Calculations on Ga1 Mg2 O6 Sb1 [R3] with AFQMC on cohesion (with the RPA's size correction) yield an E_coh (AFQMC) of 4.876 eV per atom and a relative correlation contribution to the cohesive energy of 40 %. With r2SCAN, we obtain for Co1 P1 Te1 [Pbca] a volume of 16.8 Å³ per atom. With HSEsol, we obtain for Pb3GeO5 [P21] a computed E_gap of 3.26 eV. With r2SCAN, we obtain for Be2 N2 Sr1 [I4/mcm] a heat of formation of -1.22 eV per atom. With r2SCAN, we obtain for a Fe5 Si3 Zr1(102) slab [P4/mmm] an E_vac − E_F of 3.96 eV. Calculations on an As1 Bi1 O4(101) slab [I4_1/a] with r2SCAN yield a surface energy σ of 0.56 J/m^2. Calculations on a Ni2 O5 S1(001) slab [C2/m] with r²SCAN+U yield a valence band maximum below the vacuum level of 7.45 eV. With r2SCAN, we obtain for Fe7 Si2 [P-3m1] a B_0 of 186 GPa. Calculations on an I3 Sc1(10-17) slab [R-3] with r²SCAN+rVV10 yield a surface energy σ of 0.20 J/m^2. Calculations on a cryolite-type Na3AlH6(011) slab with r2SCAN yield a surface energy σ of 0.45 J/m^2. Calculations on K3NaFe2O8 [P-3m1] with PBEsol+DMFT at 600 K yield a share of a single magnetic ion species in the poorer gap edge's states by dynamical mean field theory (DMFT) of 44 %. Calculations on Cd4TeSe3 [Pmm2] with HSE06 yield a computed E_gap of 1.28 eV.